r2SCAN run on cubic BaSrCaMoO6 [F-43m] (remark: signs depend on the cell's orientation) finished: second-order nonlinear coefficient d14 = -0.53 pm/V